DFT results

formula & case & theory & remark & log10 k_ads→TS (k in s⁻¹) at 300 °C & log10 k_ads→TS (k in s⁻¹) at 400 °C \\
\hline
α-cristobalite SiO2(101) with single silanols (one OH per surface Si) at 4.9 per nm² & reaction O-WCl4* + Si2H6 → O-WHCl3* + SiH2(SiH3)Cl (ligand swap with a co-reactant; following O-H* + WCl5 → O-WCl4* + HCl; the grafted W is bonded to one O and one OH of the surface), 1.63 nm² simulation cell & transition-state theory on rev-vdW-DF2//r2SCAN+rVV10 & not checked against measurements; the reference surface relaxed to a lower form & 5.0 & 6.1 \\